Computed values

NaTl-type AlLi, r2SCAN-optimized geometry by LAK + Boltzmann transport with a constant mean free path (remark: not checked against measurements) → transverse orbital magnetoresistance Δρ/ρ at Bλ = 100 T nm (averaged over three axes) 5.0 %, transverse orbital magnetoresistance Δρ/ρ at Bλ = 1000 T nm (averaged over three axes) 160 %, longitudinal orbital MR (three-axis average, field × mean free path = 100 T nm) 2.3 %, longitudinal orbital MR (three-axis average, field × mean free path = 1000 T nm) 46 %
Ga [Cmcm], r2SCAN structure, axes a < c < b by HSE06 + Boltzmann transport with a constant mean free path (remark: the same calculation in r2SCAN missed its lab check; the lattice has imaginary phonons at 295 K in one or more functionals; the mean Hall coefficient's sign depends on the scattering that is assumed) → 295 K ordinary Hall coeff. (low field, B along a, − for electrons, + for holes) 0.017 ×10⁻¹⁰ m³/C, ordinary low-field Hall coefficient RH for B ∥ b at 295 K (negative for electrons) 0.106 ×10⁻¹⁰ m³/C, ordinary part of the weak-field Hall coefficient at 295 K for H//c (RH < 0 if electron-like) -0.383 ×10⁻¹⁰ m³/C, ordinary ⟨RH⟩ (295 K, B → 0, orientation average) -0.087 ×10⁻¹⁰ m³/C
single gas-phase pair of neutral Ar and As atoms, different orbitals for different spins, lowest state found by scalar-relativistic MP2 (remark: unlike r2SCAN's) → net number of unpaired spins at a separation of 0.8 Å 1
amorphous InGaZnO4 generated with a cooling rate of 3 K/ps, O atom (bonded to 1 In, 1 Ga and 1 Zn; 3.90 Å from the defect) at interstitial H (charge -1; as H on metal; nearest metals In at 1.8 Å, Ga at 2.1 Å, Ga at 2.6 Å, Ga at 2.8 Å and Ga at 2.8 Å) by r2SCAN (remark: such values missed their lab check; a learned potential made the glass; usually not the lowest form at this charge; includes a lasting rearrangement of the glass) → nuclear quadrupole coupling constant C_Q of ¹⁷O 3.85 MHz, EFG asymmetry parameter η 0.19
α-cristobalite SiO2(101) surface with 4.9 single silanol groups per nm², band of the antisymmetric C-H stretch of CH2 bonded to two C (one mode per cell) at the reacting site after the step O-H* + Ru(EtCp)(dmpd) → O-Ru(EtCp)* + Hdmpd (dmpd = 2,4-dimethylpentadienyl), 1.6 nm² supercell by r²SCAN+rVV10 (remark: the product may have lower forms) → mean bond distance of the stretching bonds 1.097 angstrom, Cartesian spring constant between the bonded atoms along the internuclear axis 28.7 eV/Å²
C_1 on monolayer MoS2 by rev-vdW-DF2 (remark: the same calculation in r2SCAN+rVV10 missed its lab check on barriers; the adatom is metastable, as it's lower once it enters or rearranges the surface; it may sink or react before it hops; assumes that the spin changes freely along the path) → ΔE_hop, easy direction 0.719 eV
isolated Ru atom on suspended single-layer h-BN containing a V_B, strained 4% biaxially in tension, adatom at its adsorption site, supercell with 71 sheet atoms by HSE06+rVV10 on r²SCAN+rVV10 geometries → highest occupied molecular orbital (HOMO) energy with respect to the vacuum on the atom's side of the sheet -5.42 eV, LUMO energy relative to the vacuum level on the atom's side -3.23 eV
3C-SiC [F-43m, cubic], V_{Si}-mediated Ge_{Si} diffusion, path: the lowest for long-range travel, charge 0 by PBEsol (remark: not checked against measurements) → minimum eigenvalue of ΔPij = Pij(saddle) − ⟨Pij(ground state)⟩, averaged over orientations, P being the elastic dipole tensor (positive for expansion) 1.6 eV, ΔP2 (ΔP1 ≤ ΔP2 ≤ ΔP3), principal values of the saddle-point elastic dipole minus the orientation-averaged ground-state dipole, positive = expansive 11.7 eV, ΔP_max, largest principal elastic dipole of the transition state after subtracting the orientation-averaged ground-state dipole (positive for dilatation of the crystal) 29.5 eV
AbC/AcB structure of antiparallel (AP) bilayer SnS2, under +2% biaxial strain, stacking listed bottom to top, anions in uppercase by HSE06 on r²SCAN+rVV10 geometries (remark: not checked against measurements) → interlayer electrostatic potential difference (top minus bottom, averaged over each layer's atoms) 8.1 mV
a vacancy of O at the 180° domain wall on (010) in polar orthorhombic (Pca21) ZrO2, with the tetragonal pattern reversed and the polar layers in register, which is locally Pbca, charge 0, defect at (0.25, 0.25, 0.25) of the non-polar parent's cell, 4-fold O site, one defect per 54 Å² of wall, wall moving with oxygen crossing the cation plane by r²SCAN on r²SCAN+rVV10 geometries (remark: not checked against measurements) → barrier to the wall stepping through the defect in the more favorable direction 0.720 eV, Eb (wall step through the defect, harder direction) 0.737 eV, overall activation energy for the domain wall to cross the defect, easier direction 0.720 eV, overall energy barrier for the domain wall to pass the defect, harder direction 0.737 eV, DW migration barrier, defect-free, same wall area 0.688 eV
gas-phase reaction TaF4(OiPr) → TaF4 + OiPr by a collision-limit estimate on ωB97M(2)//PBE0-D3(BJ) (remark: not checked against measurements) → log10 of the upper-bound first-order rate constant (s⁻¹) in the high-pressure limit at 200 °C -32.1, log10 of the upper-bound first-order rate constant (s⁻¹) in the high-pressure limit at 300 °C -23.2, log10 of the upper-bound first-order rate constant (s⁻¹) in the high-pressure limit at 400 °C -16.9
gas-phase reaction Hf(CH3)2Cp2 + SiH(OSiH3)3 → Hf(Si(OSiH3)3)(CH3)2Cp + CpH, second reactant: a molecular model of a hydride; surface modeled: silica by r²SCAN-D4//ωB97X-D3(BJ) (remark: not checked against measurements) → enthalpy change from reactants to products at 298 K 207.9 kJ mol⁻¹
RuSi [Pm-3m, cubic], freestanding (111) thin film (t = 1.77 nm), 21 atomic layers, symmetric Si termination by PBEsol + non-self-consistent spin-orbit coupling on rescaled r²SCAN geometries → N(EF) 0.172 states/(eV atom)
short-circuited W(110)/Hf0.5Zr0.5O2(001)/W(110) capacitor with a polar Pca2_1 film, 8 cation planes thick, ordered alloy, bcc W strained to fit the film, abrupt single-domain model, polarization counted from cubic fluorite, with 1 O removed for each outermost cation at its top interface, polarized away from the top interface, at the interface that the polarization points away from by r²SCAN+rVV10 (remark: not checked against measurements) → interfacial separation (outermost film cations to first electrode plane) 2.60 angstrom, buckling of the interfacial electrode plane 0.15 angstrom, Bader charge per unit area of the electrode half nearer the interface -3.76 e/nm²
single gas-phase pair of neutral Li and Mg atoms, lowest state found, E(AB) − E(A) − E(B) by scalar-relativistic r²SCAN (remark: not checked against measurements) → potential energy of interaction with the atoms 0.25 Å apart 587.4 eV, potential energy of interaction with the atoms 0.3 Å apart 413.2 eV, potential energy of interaction with the atoms 0.35 Å apart 308.9 eV, potential energy of interaction with the atoms 0.4 Å apart 238.7 eV, potential energy of interaction with the atoms 0.45 Å apart 184.8 eV, potential energy of interaction with the atoms 0.5 Å apart 142.8 eV
substitutional Ru on the Ti site in amorphous Ti35Al15N50, mean of the per-site values by RPBE on r²SCAN geometries (remark: not checked against measurements; a learned potential made the glass; some hops don't start from their lowest state; only 2 sites gave a value; sites were chosen for an easy hop of the host's atom) → solute–vacancy binding energy for an adjacent Ti vacancy (positive = attraction) -0.01 eV, vacancy-assisted diffusion activation energy measured from the Ti self-diffusion value (difference of migration barriers, less the binding to the vacancy) 0.20 eV